{"formula": "V_Si(H)_2 complex in the near-interface region of Si3N4 on Si(001)", "case": "d_int = 1.2 Å (in Si, from interface #1)", "xc": "HSE06", "remark": "one site in one model; includes a wider rearrangement of the stack; the carrier is trapped on other atoms nearby; not checked against measurements", "binding energy (positive if bound) relative to 2 separate atoms of interstitial H 8.5 Å into the Si (Fermi level at mid-gap of Si) [eV]": 4.58, "binding energy (positive if bound) relative to 2 separate atoms of interstitial H 8.5 Å into the Si (Fermi level at the CBM of Si) [eV]": 3.96}